the isolated neutral Ag–Lu diatomic system (lowest electronic state found, classical scattering by the repulsive part of the potential, by centre-of-mass energy) was studied in scalar-relativistic LDA (remark: not checked against measurements), where its momentum-transfer cross section (at 100 eV) equals 4.95 Å², its momentum-transfer cross section (at 300 eV) equals 3.26 Å², its momentum-transfer cross section (at 1000 eV) equals 1.93 Å² and its momentum-transfer cross section (at 3000 eV) equals 1.09 Å². the gas-phase dissociative electron attachment e⁻ + Si(CH2tBu)Cl3 → Si(CH2tBu)Cl2⁻ + Cl was studied in B2GP-PLYP-D3(BJ)//ωB97X-D3(BJ) (remark: not checked against measurements), where its thermochemical threshold energy at 0 K equals 2.53 eV. Within ωB97M-V without VV10//ωB97X-D3(BJ), gaseous MoSF3 (name: trifluorosulfidomolybdenum) (remark: not checked against measurements) is found to have a mean static electronic polarizability of 8.93 Å³. CH3NCCH2* on Al-terminated RuAl(100) was studied in r2SCAN+rVV10//rev-vdW-DF2 (remark: the same calculation in rev-vdW-DF2 missed its lab check on binding energies), where its harmonic free energy of adsorption at 10 Pa (200 °C) equals -1.02 eV, its harmonic free energy of adsorption at 10 Pa (300 °C) equals -0.73 eV and its harmonic free energy of adsorption at 10 Pa (400 °C) equals -0.43 eV.